First-principles data

A surface N atom (bonded to 4 Ta, and to B of the adsorbate; 0.2 Å above the adsorbate-free surface's top heavy atom) beside reacted B2H6 (rearranged) on bare cubic TaN(100), distorted (coverage 0.65 per nm²) was studied in r2SCAN+rVV10 (remark: the thin slab distorts; the surface is metastable, as it has a lower form; other products may be lower), where its smallest bond length d(N–Ta) equals 2.21 Å, its max. N-Ta bond distance equals 2.28 Å and its substrate–adsorbate bond distance d(N–B) equals 1.50 Å.